Computed values

Y6N5F (space group C2/m)
functional: anisotropic Eliashberg theory in r²SCAN
anisotropic Migdal–Eliashberg critical temperature T_c calculated with r²SCAN: 0.0 K

ordered GeTe0.5S0.5 (space group P21/m)
functional: r2SCAN
cell volume per atom: 26.5 Å3/atom